Computed values

With PBEsol (partly with r2SCAN force constants) + T-matrix and Boltzmann transport, we obtain for a F substitutional on C in β-silicon carbide (net charge +2, 1 unpaired e⁻, 1E20 defects/cc, free-carrier scattering omitted) (remark: the same calculation in r2SCAN missed its lab check on dopants that give free carriers; leaves out scattering by the defect's spin or reorientation; may not be converged in the phonon mesh; from a small supercell, whose images affect the defect strongly; rough, as an atom is too loosely held to be harmonic) a lattice thermal conductivity at 300 K (with only the defect's mass change) of 465 W/(m K).